Calculated properties

SiH₂I₂ on clean Rh(111), coverage 1.01 per nm², reacted: split into SiH (on Rh), H (on Rh) and 2 × I (on Rh), 1 Si-H and 2 I-Si bonds opened / vdW-DF2 / shortest bond from adsorbate Si to surface Rh 2.33 Å